Calculated properties

Within harmonic transition-state theory on RPBE//rev-vdW-DF2, decomposition of adsorbed RhCl(PF3)2 to adsorbed RhCl(PF3) and adsorbed PF3 on Rh(111) with 2.5 preadsorbed Cl atoms per nm² (lateral cell area: 1.57 nm²) (remark: it may split as it lands; no saddle, as the path falls straight to the products; may be too fast, as any rise to the separated fragments isn't counted) is found to have a log10 k_fwd (s⁻¹) at 200 °C of 11.0, a log10 k_fwd (s⁻¹) at 300 °C of 11.2 and a log10 k_fwd (s⁻¹) at 400 °C of 11.4. Within harmonic transition-state theory on r2SCAN+rVV10//rev-vdW-DF2, CH3OH* dissociation to CH3O* + H* on CH2CHCH2/Mo(110) with 2.7 CH2CHCH2 species/nm² (lateral cell area: 1.12 nm²) (remark: the same calculation in rev-vdW-DF2 missed its lab check on clean surfaces' barriers) is found to have a log10 k_fwd (s⁻¹) at 200 °C of 11.6, a log10 k_fwd (s⁻¹) at 300 °C of 11.9, a log10 k_fwd (s⁻¹) at 400 °C of 12.1 and a log10 of the reverse rate constant in s⁻¹ at 300 °C, per site at unit coverages of -3.3. the elementary step Ru(cyclo[C(CH2CH2)CHCHCHCHCH])(ads) → Ru(ads) + cyclo[C(CH2CH2)CHCHCHCHCH](ads) on the Ru(10-15) surface was studied in harmonic transition-state theory on r2SCAN+rVV10//rev-vdW-DF2 (remark: the same calculation in rev-vdW-DF2 missed its lab check on barriers; the barrier may be too low, as DFT didn't follow the whole path), where its log10 k_fwd (s⁻¹) at 200 °C equals 2.0, its log10 k_fwd (s⁻¹) at 300 °C equals 3.8, its log10 k_fwd (s⁻¹) at 400 °C equals 5.1 and its log10 of the reverse rate constant in s⁻¹ at 300 °C, per site at unit coverages equals 5.7. Within harmonic transition-state theory on rev-vdW-DF2, the surface reaction O3* → O2* + O* on the (111) face of iridium at an initial methylcyclopentadienyl (MeCp) coverage of 1.2 nm⁻² (lateral cell area: 1.61 nm²) (remark: this method missed its lab check on clean surfaces' barriers; an adsorbed state may be short-lived; it may split as it lands; no saddle, as the path falls straight to the products) is found to have a log10 k_fwd (s⁻¹) at 200 °C of 12.5, a log10 k_fwd (s⁻¹) at 300 °C of 12.5 and a log10 k_fwd (s⁻¹) at 400 °C of 12.4. the O-transfer step from adsorbed CF3C(O)CC(O)O to the Cu(111) surface, CF3C(O)CC(O)O* → CF3C(O)CCO* + O* was studied in harmonic transition-state theory on r2SCAN+rVV10//rev-vdW-DF2 (remark: the same calculation in rev-vdW-DF2 missed its lab check on barriers), where its log10 k_fwd (s⁻¹) at 200 °C equals 6.2, its log10 k_fwd (s⁻¹) at 300 °C equals 7.4, its log10 k_fwd (s⁻¹) at 400 °C equals 8.3 and its log10 of the reverse rate constant in s⁻¹ at 300 °C, per site at unit coverages equals 8.9. the H-transfer step from adsorbed AlH2 to the W(110) surface, AlH2* → AlH* + H* was studied in harmonic transition-state theory on RPBE//rev-vdW-DF2, where its log10 k_fwd (s⁻¹) at 200 °C equals 12.5, its log10 k_fwd (s⁻¹) at 300 °C equals 12.6, its log10 k_fwd (s⁻¹) at 400 °C equals 12.7 and its log10 of the reverse rate constant in s⁻¹ at 300 °C, per site at unit coverages equals 12.2. *RhI2 → *RhI + *I on the Al/Rh-terminated RhAl(110) facet was studied in harmonic transition-state theory on optB88-vdW//rev-vdW-DF2 (remark: the same calculation in rev-vdW-DF2 missed its lab check on barriers), where its log10 k_fwd (s⁻¹) at 200 °C equals 7.2, its log10 k_fwd (s⁻¹) at 300 °C equals 8.1, its log10 k_fwd (s⁻¹) at 400 °C equals 8.8 and its log10 of the reverse rate constant in s⁻¹ at 300 °C, per site at unit coverages equals 10.1. Within harmonic transition-state theory on rev-vdW-DF2, the reaction Ti(cyclo[CCHCHCHCH])* → Ti* + cyclo[CCHCHCHCH]* on Si-terminated C54-TiSi2(111) (remark: this method missed its lab check on barriers) is found to have a log10 k_fwd (s⁻¹) at 200 °C of -11.0, a log10 k_fwd (s⁻¹) at 300 °C of -6.6 and a log10 k_fwd (s⁻¹) at 400 °C of -3.6. Within harmonic transition-state theory on r2SCAN+rVV10//rev-vdW-DF2, the surface reaction NbI2* + H* → NbI* + HI* on the Si-terminated NbSi2(10-12) surface (remark: the same calculation in rev-vdW-DF2 missed its lab check on barriers; the surface itself rearranges; a lower path, on which other bonds change too, may exist) is found to have a log₁₀(k1/s⁻¹), forward step, per site with θ = 1 for each adsorbed reactant, T = 200 °C of -14.0, a log₁₀(k1/s⁻¹), forward step, per site with θ = 1 for each adsorbed reactant, T = 300 °C of -9.1, a log₁₀(k1/s⁻¹), forward step, per site with θ = 1 for each adsorbed reactant, T = 400 °C of -5.7 and a log10 of the reverse rate constant in s⁻¹ at 300 °C, per site at unit coverages of 7.0. Within harmonic transition-state theory on r2SCAN+rVV10//rev-vdW-DF2, the reaction MoH(NH2)Cp2* + H* → Mo(NH2)Cp2* + H2* on Mo/N-terminated β-Mo2N(001) (remark: the same calculation in rev-vdW-DF2 missed its lab check on barriers; further bonds break past the saddle) is found to have a log₁₀(k1/s⁻¹), forward step, per site with θ = 1 for each adsorbed reactant, T = 200 °C of -0.6, a log₁₀(k1/s⁻¹), forward step, per site with θ = 1 for each adsorbed reactant, T = 300 °C of 1.9, a log₁₀(k1/s⁻¹), forward step, per site with θ = 1 for each adsorbed reactant, T = 400 °C of 3.7 and a log10 of the reverse rate constant in s⁻¹ at 300 °C, per site at unit coverages of 6.6. Within harmonic transition-state theory on rev-vdW-DF2, the reaction Mo(CH3C(CH2)(CH3)N)((CH3)3CN)* → Mo((CH3)3CN)* + CH3C(CH2)(CH3)N* on Si-terminated hexagonal MoSi2(10-11) (remark: this method missed its lab check on barriers; the saddle has no imaginary mode on a rigid slab) is found to have a log10 k_fwd (s⁻¹) at 200 °C of 0.5, a log10 k_fwd (s⁻¹) at 300 °C of 2.7, a log10 k_fwd (s⁻¹) at 400 °C of 4.3 and a log10 of the reverse rate constant in s⁻¹ at 300 °C, per site at unit coverages of 3.3. the reaction Al(dmap)Cl* → Al(dmap)* + Cl* on Al/Ni-terminated NiAl(110) (dmap: 1-dimethylamino-2-propoxide) was studied in harmonic transition-state theory on optB88-vdW//rev-vdW-DF2 (remark: the same calculation in rev-vdW-DF2 missed its lab check on barriers), where its log10 k_fwd (s⁻¹) at 200 °C equals 3.3, its log10 k_fwd (s⁻¹) at 300 °C equals 5.3 and its log10 k_fwd (s⁻¹) at 400 °C equals 6.6. *CH2NH → *CHNH + *H on the Al/Ir-terminated IrAl(110) facet was studied in harmonic transition-state theory on RPBE//rev-vdW-DF2, where its log10 k_fwd (s⁻¹) at 200 °C equals 8.4, its log10 k_fwd (s⁻¹) at 300 °C equals 9.2, its log10 k_fwd (s⁻¹) at 400 °C equals 9.8, its log10 of the reverse rate constant in s⁻¹ at 300 °C, per site at unit coverages equals 4.7 and its log10 of the reaction probability per incident gas molecule at 300 °C equals -2.2. the surface reaction Al(C2H5)Cl2* → Al(C2H5)Cl* + Cl* on the Al-terminated γ-TiAl(110) surface was studied in harmonic transition-state theory on r2SCAN+rVV10//rev-vdW-DF2 (remark: the same calculation in rev-vdW-DF2 missed its lab check on barriers; the slab's lower magnetic state isn't used), where its log10 k_fwd (s⁻¹) at 200 °C equals 9.9, its log10 k_fwd (s⁻¹) at 300 °C equals 10.4, its log10 k_fwd (s⁻¹) at 400 °C equals 10.7, its log10 of the reverse rate constant in s⁻¹ at 300 °C, per site at unit coverages equals 12.0 and its log10 of the reaction probability per incident gas molecule at 300 °C equals 0.0.